Calculated properties

r2SCAN gives Ag2CdSiTe3Se (Cm) an E_f of -0.27 eV atom⁻¹.
r2SCAN+rVV10 gives tetragonal CuRh2Sb (I4/mmm) an E_f of -0.32 eV atom⁻¹.
r2SCAN predicts that monoclinic Pt2SrAs2 (P2_1/c) has an E_f of -0.86 eV atom⁻¹.
r2SCAN gives rhombohedral VBi15Ba24O64 (R3m) an E_f of -1.99 eV atom⁻¹.
HSE06 gives tetragonal InMg2LiTe4 (I-42m) an E_f of -0.90 eV atom⁻¹.
r2SCAN predicts that SrRh2O4 (Fd-3m) has an E_f of -1.53 eV atom⁻¹.
r2SCAN+U+rVV10 gives tetragonal V2PdO6 (P4_2/mnm) an E_f of -1.85 eV atom⁻¹.
r2SCAN+U predicts that RbK2GdV2O8 (P-3m1) has an E_f of -2.72 eV atom⁻¹.
r2SCAN+rVV10 gives orthorhombic BaSrO4 (Cmmm) an E_f of -2.13 eV atom⁻¹.
r2SCAN+rVV10 gives monoclinic VMnTe3 (P2_1/m) an E_f of -0.52 eV atom⁻¹.
r2SCAN gives tetragonal CaSrS2 (P4/mmm) an E_f of -2.43 eV atom⁻¹.
r2SCAN+rVV10 predicts that tetragonal MgRb2I4 (I4/mmm) has an E_f of -1.47 eV atom⁻¹.
r2SCAN+rVV10 predicts that orthorhombic SnPd3Sr3 (Cmcm) has an E_f of -0.68 eV atom⁻¹.
r2SCAN gives tetragonal Pd4RbS2 (P4_2/mnm) an E_f of -0.43 eV atom⁻¹.
HSEsol predicts that Mg3HgZn12Te16 (I-4m2) has an E_f of -0.64 eV atom⁻¹.
r2SCAN+rVV10 gives Ra19In9N9 (C2/m) an E_f of -0.49 eV atom⁻¹.